FeCo4Al3 (space group Im-3m) by r²SCAN => shear modulus 96 GPa, Young modulus 249 GPa
YRhGa (1 0 0) (space group Pnma) by r²SCAN => γ_surf 1.46 J m-2
NbCuSi2 (1 0 2) (space group P4/nmm) by r²SCAN => γ_surf 2.12 J m-2
CsBaBi2 (space group Pmmm) by r²SCAN => V/N 45.5 Å³/atom